Calculated properties

AM05 predicts that Fe$_{2}$Pt$_{3}$Ni$_{3}$ intermetallic in P4mm, no. 99 has a density of states within about 0.2 eV of the Fermi level of 0.885 states/eV per atom, a spin polarisation near the Fermi level of -55.61 % and a largest spin moment on one atom of 2.995 μB.

optB86b-vdW predicts that CdSiN2 in P-6m2 (on the lattice of HgSiN2) has a density of states within about 0.2 eV of the Fermi level of 0.525 states/eV per atom and a mean Fermi velocity of 3.591 10⁵ m/s.

DFT (r2SCAN) predicts that Mn3Ga in Pm-3n (remark: not the ground state; doubtful) has a density of states within about 0.2 eV of the Fermi level of 1.206 states/eV per atom.

PBE+U gives MnBiFe2O6 in R3 (remark: not the ground state) a density of states within about 0.2 eV of the Fermi level of 0.249 states/eV per atom, a spin polarisation near the Fermi level of -17.48 % and a largest spin moment on one atom of 4.075 μB.